## ZrNO4 (P-1, #2)
r2SCAN+rVV10 results
energy of formation: -1.95 eV per atom

## LaYNi2Te5 (P2/m)
r2SCAN+rVV10 results
energy of formation: -0.90 eV per atom

## NiPd6In (Fm-3m, #225)
r²SCAN results
energy of formation: -0.19 eV per atom

## Cs2BaI4 (R-3, #148)
r²SCAN results
energy of formation: -1.90 eV per atom

## BeSiB2N4 (Pc, #7)
r²SCAN results
energy of formation: -1.26 eV per atom

## NbNi3Se5 (Pmn21, #31)
r2SCAN+rVV10 results
energy of formation: -0.54 eV per atom

## KLaNiN2 (Pnma, #62)
r²SCAN results
energy of formation: -0.68 eV per atom

## antifluorite dicalcium stannide
r²SCAN results
energy of formation: -0.76 eV per atom

## ScGe3As5 (P3m1, #156)
r2SCAN+rVV10 results
energy of formation: -0.35 eV per atom

## perovskite BaZrS3 (Pnma)
HSEsol results
energy of formation: -2.09 eV per atom

## MgAl(PO4)F2 (Pna21, #33)
r²SCAN results
energy of formation: -3.17 eV per atom

## Au2ZrTiO5 (P-1, #2)
r2SCAN+U results
energy of formation: -2.33 eV per atom

## Fe3Sb2 (P-3m1, #164)
r2SCAN+rVV10 results
energy of formation: 0.05 eV per atom

## Ru3Au5 (Cmcm)
r²SCAN results
energy of formation: 0.04 eV per atom

## TmPt5 (F-43m, #216)
r²SCAN results
energy of formation: -0.68 eV per atom

## BiCoGeO5 (Pbam, #55)
r2SCAN+U+rVV10 results
energy of formation: -1.54 eV per atom

## Na3Os2Sb5 (P1, #1)
r²SCAN results
energy of formation: -0.10 eV per atom

## La2FeS4 (C2/m, #12)
r2SCAN+rVV10 results
energy of formation: -1.90 eV per atom

## TaGe9 (Pmma, #51)
r²SCAN results
energy of formation: 0.05 eV per atom

## NaNiRuO4 (Pmc21)
r2SCAN+U results
energy of formation: -1.41 eV per atom

## Cs2CdSe3 (Cc, #9)
r2SCAN+rVV10 results
energy of formation: -1.01 eV per atom

## vanadium trifluoride (R-3c, #167)
r2SCAN+U results
energy of formation: -3.19 eV per atom
measured: formation enthalpy = -319 kcal/mol (298 K)

## Ni2InAlO5 (P-1)
r2SCAN+U results
energy of formation: -1.99 eV per atom

## NbMnC2 (R-3m, #166)
r²SCAN results
energy of formation: -0.17 eV per atom